DFT results

Within r2SCAN+U, Ca4Mn3O10 (Pbca) is found to have a maximum local magnetic moment of 2.53 Bohr magnetons, a spontaneous magnetization of 0.00 T and a FM stabilisation energy against the most favourable competing order of -24 meV per magnetic atom. Within r2SCAN, PaSc3Cd4 (Im-3m) (remark: the magnetic order is undecided) is found to have a maximum local magnetic moment of 1.30 Bohr magnetons, a spontaneous magnetization of 0.20 T and an abs((N_↑ − N_↓)/(N_↑ + N_↓)) at E_F of 38 %. Within r2SCAN+rVV10, Ce3TiBi5 (P63/mcm) (remark: the magnetic order is undecided) is found to have a maximum local magnetic moment of 1.05 Bohr magnetons, a spontaneous magnetization of 0.05 T, an abs((N_↑ − N_↓)/(N_↑ + N_↓)) at E_F of 16 % and a FM stabilisation energy against the most favourable competing order of -2 meV per magnetic atom. Within r2SCAN, Mn2SbTe (P-6m2) (remark: the magnetic order is undecided) is found to have a maximum local magnetic moment of 4.21 Bohr magnetons, a spontaneous magnetization of 0.00 T, an abs((N_↑ − N_↓)/(N_↑ + N_↓)) at E_F of 0.0 % and a FM stabilisation energy against the most favourable competing order of -2 meV per magnetic atom. Cu2MnAl Heusler alloy (Fm-3m) was studied in r2SCAN, where its maximum local magnetic moment equals 3.73 Bohr magnetons, its spontaneous magnetization equals 0.86 T, its abs((N_↑ − N_↓)/(N_↑ + N_↓)) at E_F equals 9 % and its FM stabilisation energy against the most favourable competing order equals 96 meV per magnetic atom. Experiment gives it an ordered moment of 4 μB (Heusler, for Mn) and a saturation magnetisation of 0.912 T (0 K). Ba2MnCd3Sb4 (P3m1) was studied in r2SCAN+rVV10, where its maximum local magnetic moment equals 4.39 Bohr magnetons, its spontaneous magnetization equals 0.00 T and its FM stabilisation energy against the most favourable competing order equals -46 meV per magnetic atom. CdPdIr2O6 (Cmmm) was studied in r2SCAN (remark: the magnetic order is undecided), where its maximum local magnetic moment equals 0.30 Bohr magnetons, its spontaneous magnetization equals 0.00 T, its abs((N_↑ − N_↓)/(N_↑ + N_↓)) at E_F equals 0.0 % and its FM stabilisation energy against the most favourable competing order equals -4 meV per magnetic atom. Ti4PdSb (I422) was studied in r2SCAN, where its maximum local magnetic moment equals 0.68 Bohr magnetons, its spontaneous magnetization equals 0.00 T, its abs((N_↑ − N_↓)/(N_↑ + N_↓)) at E_F equals 0.0 % and its FM stabilisation energy against the most favourable competing order equals -30.2 meV per magnetic atom.